1. monoclinic LiCo2O4 (P2/m, #10), v_O^{0} defect (5-fold site), 28-atom host supercell: DFT-PBE cell spin magnetic moment 3.996 μ_B, largest local magnetic moment (spin contribution) 0.436 μ_B
2. orthorhombic indium oxide bromide (Pmmn, #59), S_Br defect, doped with 25% sulfur: DFT (LDA) cell spin magnetic moment 1 μ_B, largest local magnetic moment (spin contribution) 0.547 μ_B